With r2SCAN, we obtain for Bi_Ge (site 3 of 4) in tetragonal ordered WGe₀.₈Si₁.₂ (space group I4mm) (12.5% Bi doping) a density of electronic states g(E) within roughly 0.4 eV on either side of the Fermi level of 0.181 states/eV per atom.
With r²SCAN-L, we obtain for orthorhombic Co1 Ge1 Ti1 (space group Cmc2₁) a density of electronic states g(E) within roughly 0.4 eV on either side of the Fermi level of 0.837 states/eV per atom.
With r2SCAN, we obtain for trigonal Al1 Co1 Fe7 Nb3 (space group P3m1) (remark: not the ground state) a density of electronic states g(E) within roughly 0.4 eV on either side of the Fermi level of 0.786 states/eV per atom, a spin polarization around the Fermi energy of 18.88 % and a largest local magnetic moment (spin contribution) of 2.563 μ_B.
With r2SCAN, we obtain for v_Zr⁰ (next to 5 N and 1 O) in monoclinic N5 O2 Zr5 (space group C2/m) (36-atom simulation cell) (remark: doubtful: the average over energy may be far from the value at the Fermi level itself, and can even change the other way) a density of electronic states g(E) within roughly 0.4 eV on either side of the Fermi level of 0.085 states/eV per atom.